Calculated properties

Formula  Space group  Functional  Result
ZrPdKF₇  Pnna  r²SCAN  electrons per atom (filled shells, F 2p) 5.6; band centre from the valence band top (filled shells, F 2p) -3.56 eV
Pb₃Ag₂Se₄  C2/m  r²SCAN+rVV10  electrons per atom (filled shells, Ag 4d) 9.8; band centre from the valence band top (filled shells, Ag 4d) -3.70 eV; electrons per atom (filled shells, Pb 6s) 1.9; band centre from the valence band top (filled shells, Pb 6s) -7.42 eV; electrons per atom (filled shells, Pb 6p) 1.6; electrons per atom (filled shells, Se 4p) 4.7
Rh₂ZrSi₂  I4/mmm  r²SCAN  electrons per atom (filled shells, Zr 4d) 3.0; band centre from the Fermi level (filled shells, Zr 4d) -2.60 eV; electrons per atom (filled shells, Rh 4d) 8.4; band centre from the Fermi level (filled shells, Rh 4d) -3.59 eV; electrons per atom (filled shells, Si 3p) 2.8; band centre from the Fermi level (filled shells, Si 3p) -4.40 eV
Ga₃Zn₄NiCa₂  P4̄m2  r²SCAN  electrons per atom (filled shells, Ga 4p) 3.4; band centre from the Fermi level (filled shells, Ga 4p) -2.56 eV
Li₆NIBr₂  C2/m  r²SCAN  electrons per atom (filled shells, N 2p) 5.1; band centre from the valence band top (filled shells, N 2p) -0.20 eV; electrons per atom (filled shells, I 5p) 5.6; band centre from the valence band top (filled shells, I 5p) -2.54 eV; electrons per atom (filled shells, Br 4p) 5.7; band centre from the valence band top (filled shells, Br 4p) -3.51 eV
UTeF  P6̄m2  r²SCAN  electrons per atom (filled shells, U 6d) 1.7; band centre from the Fermi level (filled shells, U 6d) -5.00 eV; electrons per atom (filled shells, U 5f) 3.2; band centre from the Fermi level (filled shells, U 5f) -0.40 eV; electrons per atom (filled shells, Te 5s) 1.6; band centre from the Fermi level (filled shells, Te 5s) -11.61 eV
GaAu₆Ca₂  P3̄m1  r²SCAN  electrons per atom (filled shells, Au 5d) 9.8; band centre from the Fermi level (filled shells, Au 5d) -4.65 eV; electrons per atom (filled shells, Ga 4s) 1.4; band centre from the Fermi level (filled shells, Ga 4s) -6.96 eV; electrons per atom (filled shells, Ga 4p) 2.8; band centre from the Fermi level (filled shells, Ga 4p) -3.53 eV
GaZr₄C₂P  P6̄m2  r²SCAN  electrons per atom (filled shells, Zr 4d) 2.9; electrons per atom (filled shells, Ga 4s) 1.3; band centre from the Fermi level (filled shells, Ga 4s) -5.70 eV; electrons per atom (filled shells, Ga 4p) 2.2; band centre from the Fermi level (filled shells, Ga 4p) -1.68 eV; electrons per atom (filled shells, C 2p) 3.3
Rh5PdIn6  Cmmm  r²SCAN  electrons per atom (filled shells, Rh 4d) 8.5; band centre from the Fermi level (filled shells, Rh 4d) -2.50 eV; electrons per atom (filled shells, Pd 4d) 9.4; band centre from the Fermi level (filled shells, Pd 4d) -3.58 eV; electrons per atom (filled shells, In 5s) 0.9; band centre from the Fermi level (filled shells, In 5s) -7.02 eV
Zn₄PtPdTi₂  P4̄m2  r²SCAN  electrons per atom (filled shells, Ti 3d) 3.2; band centre from the Fermi level (filled shells, Ti 3d) -1.82 eV; electrons per atom (filled shells, Pd 4d) 9.3; band centre from the Fermi level (filled shells, Pd 4d) -3.68 eV; electrons per atom (filled shells, Pt 5d) 9.0; band centre from the Fermi level (filled shells, Pt 5d) -3.90 eV
WMo  Cmmm  r²SCAN  electrons per atom (filled shells, W 5d) 4.9; band centre from the Fermi level (filled shells, W 5d) -3.15 eV; electrons per atom (filled shells, Mo 4d) 5.2; band centre from the Fermi level (filled shells, Mo 4d) -3.08 eV
C₁₀H₁₃Br₂N  Fdd2  r²SCAN+rVV10  electrons per atom (filled shells, C 2p) 2.9; band centre from the valence band top (filled shells, C 2p) -5.68 eV; electrons per atom (filled shells, H 1s) 0.7; band centre from the valence band top (filled shells, H 1s) -6.41 eV; electrons per atom (filled shells, N 2p) 3.5; band centre from the valence band top (filled shells, N 2p) -5.42 eV
Pt₄TaZr  C2/m  r²SCAN  electrons per atom (filled shells, Zr 4d) 2.9; band centre from the Fermi level (filled shells, Zr 4d) -2.94 eV; electrons per atom (filled shells, Ta 5d) 3.8; band centre from the Fermi level (filled shells, Ta 5d) -3.36 eV; electrons per atom (filled shells, Pt 5d) 8.9; band centre from the Fermi level (filled shells, Pt 5d) -3.34 eV
CuPd₂Mg  Fm3̄m  r²SCAN  electrons per atom (filled shells, Pd 4d) 9.6; band centre from the Fermi level (filled shells, Pd 4d) -3.03 eV; electrons per atom (filled shells, Cu 3d) 9.8; band centre from the Fermi level (filled shells, Cu 3d) -2.25 eV
BiSc₃AsO  P2₁/m  r²SCAN  electrons per atom (filled shells, As 4s) 1.6; band centre from the Fermi level (filled shells, As 4s) -11.50 eV; electrons per atom (filled shells, As 4p) 4.1; band centre from the Fermi level (filled shells, As 4p) -3.37 eV; electrons per atom (filled shells, O 2p) 4.9; band centre from the Fermi level (filled shells, O 2p) -6.22 eV
Nb₃TeAt₇  P3m1  r²SCAN+rVV10  electrons per atom (filled shells, Nb 4d) 4.2; band centre from the valence band top (filled shells, Nb 4d) -1.94 eV; electrons per atom (filled shells, Te 5s) 1.8; band centre from the valence band top (filled shells, Te 5s) -11.02 eV; electrons per atom (filled shells, Te 5p) 4.1; band centre from the valence band top (filled shells, Te 5p) -2.63 eV
MnFr₂Se₂  Ibam  r²SCAN+rVV10  electrons per atom (filled shells, Mn 3d) 5.4; band centre from the valence band top (filled shells, Mn 3d) -2.29 eV; electrons per atom (filled shells, Se 4p) 5.2; band centre from the valence band top (filled shells, Se 4p) -1.62 eV
La2Pt2Ag3  C2/m  r²SCAN  electrons per atom (filled shells, Ag 4d) 9.8; band centre from the Fermi level (filled shells, Ag 4d) -5.00 eV
C₈H₂Ag₅N₅O₉  P1̄  r²SCAN+rVV10  electrons per atom (filled shells, Ag 4d) 9.8; band centre from the valence band top (filled shells, Ag 4d) -2.47 eV; electrons per atom (filled shells, C 2p) 2.6; band centre from the valence band top (filled shells, C 2p) -4.80 eV; electrons per atom (filled shells, O 2p) 4.5; band centre from the valence band top (filled shells, O 2p) -3.76 eV
C7H11MnN5O7  P-1  r²SCAN+rVV10  electrons per atom (filled shells, Mn 3d) 5.2; band centre from the valence band top (filled shells, Mn 3d) -1.55 eV; electrons per atom (filled shells, C 2p) 2.0; band centre from the valence band top (filled shells, C 2p) -6.79 eV; electrons per atom (filled shells, O 2p) 4.8; band centre from the valence band top (filled shells, O 2p) -5.37 eV
NpBa₂S₆  P4₂/nmc  r²SCAN+rVV10  electrons per atom (filled shells, Ba 5p) 6.0; band centre from the valence band top (filled shells, Ba 5p) -12.57 eV; electrons per atom (filled shells, Np 6d) 2.5; electrons per atom (filled shells, Np 5f) 4.0; band centre from the valence band top (filled shells, Np 5f) -0.91 eV; electrons per atom (filled shells, S 3p) 4.7
SnInLa₄O  Cmcm  r²SCAN  electrons per atom (filled shells, La 5d) 1.9; band centre from the Fermi level (filled shells, La 5d) -1.95 eV; electrons per atom (filled shells, La 4f) 0.1; band centre from the Fermi level (filled shells, La 4f) -2.02 eV; electrons per atom (filled shells, In 5s) 1.2; band centre from the Fermi level (filled shells, In 5s) -5.30 eV
Co₁₀Mn₄VGe₅  R3̄m  r²SCAN  electrons per atom (filled shells, V 3d) 4.0; band centre from the Fermi level (filled shells, V 3d) -2.78 eV; electrons per atom (filled shells, Mn 3d) 5.8; band centre from the Fermi level (filled shells, Mn 3d) -2.48 eV; electrons per atom (filled shells, Co 3d) 8.0; band centre from the Fermi level (filled shells, Co 3d) -2.16 eV
GaAgSr₄  C2/c  r²SCAN  electrons per atom (filled shells, Ag 4d) 9.9; band centre from the Fermi level (filled shells, Ag 4d) -5.04 eV; electrons per atom (filled shells, Ga 4s) 1.7; band centre from the Fermi level (filled shells, Ga 4s) -5.65 eV; electrons per atom (filled shells, Ga 4p) 3.6; band centre from the Fermi level (filled shells, Ga 4p) -0.91 eV